optB88-vdW run on CdGePCl (P3m1) (remark: doubtful: it includes the strain energy of another functional's geometry) finished: E_form = -0.08 eV atom⁻¹
DFT-PBEsol run on half-Heusler SnMnAu (remark: doubtful: it includes the strain energy of another functional's geometry) finished: E_form = 0.00 eV atom⁻¹
DFT-r2SCAN run on CoPd5Si2Ge (Pm, no. 6) (remark: doubtful: it includes the strain energy of another functional's geometry) finished: E_form = -0.53 eV atom⁻¹
PET-MAD-S 1.6 (machine-learned potential) run on InBN2 (P-6m2, no. 187) (remark: doubtful: it includes the strain energy of another functional's geometry) finished: E_form = 1.09 eV atom⁻¹